DFT results

PBEsol run on Cu₂CdSnTeS₃ in Cm finished: formation energy = -0.35 eV per atom
r2SCAN run on SrLaIr₂P₂ in P3̄m1 finished: formation energy = -1.14 eV per atom
r2SCAN run on Li₂CoSnS₄ in I4̄2m finished: formation energy = -0.93 eV per atom
r2SCAN run on La₈AgAuAl₂ in I4/mmm finished: formation energy = -0.30 eV per atom
PBEsol+D3(BJ) run on SrCd2TeO6 in R-3 (remark: doubtful: it includes the strain energy of another functional's geometry) finished: formation energy = -1.62 eV per atom
r2SCAN run on ScIn2GaN4 in P3m1 finished: formation energy = -0.63 eV per atom
r²SCAN+D3(BJ) run on HfZr₂S₆ in R3̄ finished: formation energy = -1.89 eV per atom
r2SCAN run on RbKMgO2 in I4mm finished: formation energy = -1.48 eV per atom
SCAN run on Sn₂TeSe₄S₂ in C2 (remark: doubtful: it includes the strain energy of another functional's geometry) finished: formation energy = -0.25 eV per atom
PBEsol run on MgLuNO in P4/mmm finished: formation energy = -2.26 eV per atom
HSE06 run on ScNiRh2B2 in Cccm finished: formation energy = -0.72 eV per atom
r2SCAN run on Hg2Zn4S3Te3 in P3m1 finished: formation energy = -0.50 eV per atom
r²SCAN+rVV10 run on YSc₂Ga₃N₆ in P3̄m1 finished: formation energy = -1.14 eV per atom
MS-PBEl run on AuNi₃ in Pm3̄m finished: formation energy = 0.07 eV per atom
LDA run on SrPtZn₂ in R3m finished: formation energy = -0.54 eV per atom
HSE06 run on Pb₂HgSn₂S₅ in R3̄m finished: formation energy = -0.37 eV per atom